Computed values

Si dangling bond with N_3 back-bonding and an added S, near the SiO$_{2}$-on-Si$_{3}$N$_{4}$ interface, 6.8 Å into the a-Si$_{3}$N$_{4}$ from interface 1; DFT (r2SCAN) (remark: one site in one model; shallow levels aren't counted; a lower structure may be missing; the passivant also bonds to other atoms); equilibrium trap charge state with E$_{F}$ at E$_{v}$ of a-Si$_{3}$N$_{4}$ 1 e; stable charge state with the Fermi level at the conduction band minimum of a-Si$_{3}$N$_{4}$ -3 e